Computed values

Crystal	Space group	System	Method	Remark	Result
NbBiBa2O6	P4/mmm, no. 123	at 2.5 GPa	DFT (PBEsol)	-	electronic DOS in a window of about ±0.2 eV centered on the Fermi energy 0.136 states/eV per atom
CrWCN	R3m	-	SevenNet-0 (machine-learned potential)	-	enthalpy of formation -0.1 eV/atom
SrMnSbF	P4/nmm	-1.5% uniaxial strain along [001]	PET-OMat-S (machine-learned potential)	doubtful: it relaxed to a cell whose proportions differ from the given one's by over 8%	cell volume per atom 24 Å3/atom
Sr2TiHfO6	P4/mmm	-	DFT (PBE)	doubtful	direction-averaged hole mass mh (harmonic mean) 1.312 m₀
monoclinic Sn5Cu6	-	+1.5% biaxial strain in the (001) plane	DFT (r2SCAN)	-	longest Cu–neighbour distance in the first coordination sphere 2.876 Å; out-of-plane strain ε⊥ for the (001) orientation -1.194 %
AsBiO4	Cmcm	-	CHGNet 0.3.0 (machine-learned potential)	without LO-TO splitting	highest Γ-point phonon frequency 761 cm^-1
Al3GaSb4	Pmm2, no. 25	-	DFT (PBEsol)	-	cell volume per atom 28 Å3/atom
SrCu2B2O6	I4/mcm	+3% biaxial strain in the (100) plane	hybrid DFT (HSE06)	not the ground state; doubtful	magnetic moment 0.2 Bohr magnetons per atom